(101) surface of α-cristobalite SiO₂ with a single-silanol density of 4.9 nm⁻², C atom (in C9H27N3Sn; bonded to H, 2 C and Sn) of reacted Sn(iPr)(NMe2)3 (turned into C9H27N3Sn (with H2 from the slab, on O)), adsorbed at an areal density of 0.61/nm² by HSE06 ΔSCF on r2SCAN+rVV10 geometries (remark: not checked against measurements; other products may be lower) -> core-level C 1s binding-energy shift (relative to C bonded to H, 2 C and Sn in gaseous Sn(iPr)(NMe2)3) 0.50 eV